Computed values

Crystal	Space group	System	Theory	Remark	Result
Sc2MoAl3	R-3m	-	HSEsol+SOC	-	average DOS within approximately ±0.2 eV of the Fermi level 0.523 states/eV per atom
intermetallic Hf$_3$Rh	Fm$\bar{3}$m	on the lattice of Nb3Rh	DFT-HSE06	-	average DOS within approximately ±0.2 eV of the Fermi level 0.872 states/eV per atom; average Fermi velocity 5.168 10⁵ m/s
Cu$_2$HgPbS$_2$Te$_2$	Fmm2	-	DFT-HSE06	-	average DOS within approximately ±0.2 eV of the Fermi level 0.076 states/eV per atom
intermetallic Sc$_3$Pd$_2$Mg	P4/mmm	on the lattice of Sc3Pd2Zn	DFT (LDA)	doubtful: the average over energy may be far from the value at the Fermi level itself, and can even change the other way	average DOS within approximately ±0.2 eV of the Fermi level 0.730 states/eV per atom
Mo2Ru	I4/mmm	on the lattice of Ta2Ru	revTPSS	-	average DOS within approximately ±0.2 eV of the Fermi level 1.318 states/eV per atom; average Fermi velocity 3.878 10⁵ m/s
TiMo$_2$TaSi$_4$ (titanium molybdenum tantalum silicide)	Pmm2	+3% uniaxial strain along [010], other dimensions held	MS1	-	average DOS within approximately ±0.2 eV of the Fermi level 0.436 states/eV per atom; energy relative to the unstrained structure 14.11 meV/atom; applied uniaxial stress (σ > 0 for tension) 10.24 GPa
EuSrSb$_2$As$_2$	Pm	-	PBEsol+SOC	-	average DOS within approximately ±0.2 eV of the Fermi level 0.840 states/eV per atom; maximum atom-resolved spin moment 6.423 μ_B; magnitude of the largest atomic orbital magnetic moment 0.395 μ_B
intermetallic TaNbAl$_6$	P4/mmm	on the lattice of TaNbW6	HISS	-	average DOS within approximately ±0.2 eV of the Fermi level 0.796 states/eV per atom
La$_2$Ru$_4$ZnGe$_3$ (lanthanum ruthenium zinc germanide)	P$\bar{4}$m2	-	optB88-vdW	-	average DOS within approximately ±0.2 eV of the Fermi level 0.473 states/eV per atom
intermetallic ZrIr$_2$	Cmmm	on the lattice of TiIr2	OFR2	-	average DOS within approximately ±0.2 eV of the Fermi level 0.522 states/eV per atom
trigonal Zr3SSeTe4	P3m1, No. 156	biaxially strained by -2% in the (0001) plane	DFT (LDA)	-	average DOS within approximately ±0.2 eV of the Fermi level 0.348 states/eV per atom; energy relative to the unstrained structure 7.455 meV/atom; average in-plane stress (tensile positive) -2.137 GPa
intermetallic YPt$_2$Ag$_3$	Imm2	-	HISS	-	average DOS within approximately ±0.2 eV of the Fermi level 0.220 states/eV per atom